DFT results

Formula; Symmetry; Method; Bulk elastic modulus [GPa]
tetragonal Au3PdY2; P4mm; LDA; 128
monoclinic O6Te2Zr; P21; r2SCAN; 28
tetragonal CaCu4P2; P42/mnm; r2SCAN; 115
Pt8AlSnGe6; Pm; r2SCAN; 156